Ba2RuH6 (barium ruthenium hydride) (Fm-3m), (1 1 1)-oriented surface by r2SCAN+rVV10 => ionization energy 2.9 eV
ScInS2 (scandium indium sulfide) (P6_3/mmc), (0001)-oriented surface by r2SCAN+rVV10 => ionization energy 4.7 eV
LiCuO2 (lithium copper oxide) (Cmme), (1 1 0)-oriented surface by r2SCAN+rVV10 => ionization energy 6.1 eV
(0001)-oriented magnesium iodide surface (P-3m1) by r2SCAN+rVV10 => ionization energy 6.5 eV
NaReN2 (sodium rhenium nitride) (P6_3/mmc), (0001)-oriented surface by DFT (r2SCAN) => ionization energy 2.5 eV
PdTh2N2 (palladium thorium nitride) (I4/mmm), (1 0 3)-oriented surface by DFT (r2SCAN) => ionization energy 3.1 eV
(0 0 1)-oriented Ce2N2Te surface (C2/m) by r2SCAN+rVV10 => ionization energy 4.7 eV
PbCd2Br6 (lead cadmium bromide) (R-3m), (0001)-oriented surface by r2SCAN+rVV10 => ionization energy 7.0 eV
RbLi2Sb (rubidium lithium antimonide) (Fm-3m), (1 1 1)-oriented surface by r2SCAN+rVV10 => ionization energy 1.7 eV
Ca4PbI4 (calcium lead iodide) (C2/m), (0 0 1)-oriented surface by rev-vdW-DF2 => ionization energy 3.2 eV
(11-20)-oriented B4AsP3 surface (P3m1) by DFT (r2SCAN) => ionization energy 5.5 eV
(1 0 -1)-oriented barium disulfide surface (C2/c) by r2SCAN+rVV10 => ionization energy 5.0 eV
Mg2ZnO3 (magnesium zinc oxide) (P-3m1), (01-12)-oriented surface by DFT (r2SCAN) => ionization energy 5.2 eV
(0 1 1)-oriented scandium oxyfluoride surface (Fddd) by DFT (r2SCAN) => ionization energy 7.4 eV
CaUO4 (R-3m), (01-12) surface by r2SCAN+rVV10 => ionization energy 6.8 eV
(0 0 1)-oriented YSiCl5 surface (C2/m) by r2SCAN+D4 => ionization energy 6.5 eV
(1 0 0)-oriented pyrite iron disulfide surface (Pa-3), treated as non-magnetic by r2SCAN+rVV10 => ionization energy 5.3 eV
(1 0 -1)-oriented ZrSeS surface (P2/m) by r2SCAN+rVV10 => ionization energy 6.5 eV
Li2CdCl4 (lithium cadmium chloride) (Pbam), (0 1 0)-oriented surface by r2SCAN+rVV10 => ionization energy 8.5 eV
(1 1 0)-oriented chalcopyrite zinc silicon arsenide surface (I-42d) by r2SCAN+rVV10 => ionization energy 5.4 eV
(11-28)-oriented BiBa3BO3 surface (P6_3/mmc) by r2SCAN+rVV10 => ionization energy 2.8 eV
LaAg3O6 (lanthanum silver oxide) (C2/m), (0 0 1)-oriented surface by r2SCAN+rVV10 => ionization energy 6.0 eV
(0001)-oriented ZnSiCl surface (P-3m1) by r2SCAN+rVV10 => ionization energy 4.7 eV
(0 0 1)-oriented CdPb4O4I2 surface (C2/m) by r2SCAN+rVV10 => ionization energy 5.3 eV
(0001)-oriented Ti2CO2 MXene surface by r2SCAN+rVV10 => ionization energy 6.0 eV
HfSn2S6 (hafnium tin sulfide) (P-3m1), (0001)-oriented surface by r2SCAN+rVV10 => ionization energy 6.8 eV
(1 0 0)-oriented BiTlBrCl5 surface (C2/m) by vdW-DF3-opt2 => ionization energy 7.6 eV
(1 0 0)-oriented cotunnite-type calcium hydride surface (Pnma) by r2SCAN+rVV10 => ionization energy 5.7 eV
(1 0 -1)-oriented Sr2O3 surface (C2/m) by r2SCAN+rVV10 => ionization energy 4.4 eV
BeAl2O4 (Fd-3m), (211) surface by DFT (r2SCAN) => ionization energy 6.3 eV
(0 1 0)-oriented GaTeI surface (Pmn2_1) by rev-vdW-DF2 => ionization energy 5.9 eV
(0 1 0)-oriented strontium tetraborate surface (Pmn2_1) by DFT (r2SCAN) => ionization energy 6.3 eV